HSE06 on r2SCAN geometries gives an O atom (bonded to 1 Ga and 2 Zn; 1.77 Å from the defect) at interstitial H (charge +1; as a hydroxyl; nearest metals Zn at 2.3 Å, Zn at 2.3 Å, Ga at 2.4 Å, Zn at 2.5 Å and Ga at 3.0 Å) in non-crystalline Ga-Zn oxide of metal composition Ga:Zn = 1:1 (remark: such values missed their lab check; a learned potential made the glass) a ¹⁷O quadrupole coupling constant (C_Q) of 5.44 MHz.
r2SCAN meta-GGA gives an O atom (bonded to 4 In; 3.44 Å from the defect) at an O vacancy holding one H (charge +1; as H on metal; the missing O was bonded to 1 In and 2 Ga; nearest metals Ga at 1.9 Å, Ga at 2.5 Å, In at 2.6 Å, In at 2.9 Å and Ga at 3.6 Å) in non-crystalline In-Ga oxide of metal composition In:Ga = 2:1 (remark: such values missed their lab check; a learned potential made the glass) a ¹⁷O quadrupole coupling constant (C_Q) of 3.15 MHz and an asymmetry η_Q of the quadrupole coupling tensor of 0.74.